Calculated properties

r²SCAN gives SrThAsP in I4_1md, No. 109 a high-frequency dielectric constant ε_∞ (r2SCAN) of 11.60.
r²SCAN gives Be3As2 in Ia-3 a magnetic moment of 0.0 μ_B/atom.